crystal	symmetry	functional	theoretical band gap [eV]
rhombohedral potassium strontium indium bromide (KSr2InBr6)	R3, no. 146	B1WC	4.49